DFT results

intermetallic Fe2Pt2Ni3 (space group I4/mmm) by MACE-MPA-0 (machine-learned potential) => lowest zone-center optical phonon frequency (negative if imaginary) 57.65 cm^-1
tungsten tantalum silicide (WTaSi2) (space group P-6m2) by DFT (r2SCAN) => lowest zone-center optical phonon frequency (negative if imaginary) 134.3 cm^-1
intermetallic NbRu2Co (space group P4/mmm) by DFT-PBE => lowest zone-center optical phonon frequency (negative if imaginary) 133.7 cm^-1
LiLu4AlSe8 (space group F-43m) by PET-MAD-S 1.6 (machine-learned potential) => lowest zone-center optical phonon frequency (negative if imaginary) 52.00 cm^-1
SnSiO4 (space group Cmmm) by SevenNet-l3i5 (machine-learned potential) => lowest zone-center optical phonon frequency (negative if imaginary) 145.7 cm^-1
intermetallic MnFe2Pt4Ni5 (space group Pmm2) by SevenNet-l3i5 (machine-learned potential) => lowest zone-center optical phonon frequency (negative if imaginary) 55.78 cm^-1
perovskite CsCaCl3, +1.5% equibiaxial strain in (110) by r2SCAN+rVV10 => lowest zone-center optical phonon frequency (negative if imaginary) 47.17 cm^-1
In2Al2PSbAs2 (space group C2) by DFT-PBE => lowest zone-center optical phonon frequency (negative if imaginary) 59.70 cm^-1
InF3 (space group R-3c), at 15 GPa by DFT (r2SCAN) => lowest zone-center optical phonon frequency (negative if imaginary) 43.08 cm^-1
CuCd (space group Pm-3m), +1.5% biaxial strain in the (001) plane by PET-OMat-S (machine-learned potential) => lowest zone-center optical phonon frequency (negative if imaginary) 147.7 cm^-1
indium gallium aluminum sulfide (InGa2AlS6) (space group R3) by SevenNet-l3i5 (machine-learned potential) => lowest zone-center optical phonon frequency (negative if imaginary) 57.58 cm^-1
lead zirconium titanium oxide (Pb2ZrTiO6) (space group Pmm2), initial symmetry Pmm2 by SevenNet-0 (machine-learned potential) => lowest zone-center optical phonon frequency (negative if imaginary) 44.63 cm^-1
Te-I by PBE+D3(BJ) => lowest zone-center optical phonon frequency (negative if imaginary) 81.00 cm^-1
2H delafossite CuInO2, -1% equibiaxial strain in (0001) by DFT-PBEsol => lowest zone-center optical phonon frequency (negative if imaginary) 36.32 cm^-1
tetragonal BaTiO3 (space group P4mm), +3% equibiaxial strain in (110), other strain components zero by DFT-PBE => lowest zone-center optical phonon frequency (negative if imaginary) -210.5 cm^-1
niobium ruthenium antimonide (NbRuSb) (space group F-43m), in the NbCoSb lattice by MACE-MPA-0 (machine-learned potential) => lowest zone-center optical phonon frequency (negative if imaginary) 238.4 cm^-1
intermetallic PtCu2 (space group P-3m1) by EAM (force field) => lowest zone-center optical phonon frequency (negative if imaginary) 69.85 cm^-1
SrBi2O6 (space group P-31m), +3% uniaxial strain along [0001], other dimensions held by DFT-PBEsol => lowest zone-center optical phonon frequency (negative if imaginary) 82.02 cm^-1, relative permittivity εr (electronic contribution, averaged over directions) 4.411, polarization-averaged long-wavelength refractive index 2.100
intermetallic Cu2AuIn (space group F-43m), under 16 GPa by DFT-PBEsol => lowest zone-center optical phonon frequency (negative if imaginary) 136.1 cm^-1
BeCdSi2P4 (space group I-4) by DFT-PBE => lowest zone-center optical phonon frequency (negative if imaginary) 103.1 cm^-1, relative permittivity εr (electronic contribution, averaged over directions) 10.46, polarization-averaged long-wavelength refractive index 3.233
Mn3ZnTe4 (space group P-43m) by PET-OMat-S (machine-learned potential) => lowest zone-center optical phonon frequency (negative if imaginary) 49.87 cm^-1
Ge5Si (space group Imm2), -3% strain along [100], no Poisson relaxation by Tersoff (force field) => lowest zone-center optical phonon frequency (negative if imaginary) 135.7 cm^-1
LiBi (space group P4/mmm) by DFT (LDA) => lowest zone-center optical phonon frequency (negative if imaginary) 186.3 cm^-1
K2PtSeS (space group Pmmm) by PET-OMat-S (machine-learned potential) => lowest zone-center optical phonon frequency (negative if imaginary) 31.75 cm^-1
alpha-Ta2C (space group P-3m1), -1% equibiaxial strain in (0001) by DFT-PBEsol => lowest zone-center optical phonon frequency (negative if imaginary) 130.7 cm^-1
CaCuOS (space group Pmmm) by MACE-MPA-0 (machine-learned potential) => lowest zone-center optical phonon frequency (negative if imaginary) -147.6 cm^-1
BaZn2PAs (space group P3m1) by DFT-PBEsol => lowest zone-center optical phonon frequency (negative if imaginary) 67.70 cm^-1
KCuH3 (space group Pm-3m) by PET-OMat-S (machine-learned potential) => lowest zone-center optical phonon frequency (negative if imaginary) 194.3 cm^-1
AsTe (space group Fm-3m), +2.4% strain applied along the [111] axis by PBE+D3 => lowest zone-center optical phonon frequency (negative if imaginary) 138.5 cm^-1
palladium nickel germanide (PdNi3Ge4) (space group Pm) by SevenNet-0 (machine-learned potential) => lowest zone-center optical phonon frequency (negative if imaginary) 64.27 cm^-1
rock-salt LaP (space group Fm-3m), -3% biaxial strain in the (001) plane by PET-OMAD-S (machine-learned potential) => lowest zone-center optical phonon frequency (negative if imaginary) 88.41 cm^-1
wurtzite InAs by revPBE => lowest zone-center optical phonon frequency (negative if imaginary) 40.38 cm^-1